Calculated properties

Compound, Symmetry, System, expt., Functional, Electron affinity (EA) [eV]
α-PbO2-type SnO2(100) slab, No. 60, 7.2 Å film, SnO2 (P42/mnm): electron affinity = 5 eV, PW91, 6.70
BN, -, "C atom occupying a N lattice site (C_N) in a sheet, 11.1% C", -, HSE06@PBE, 4.38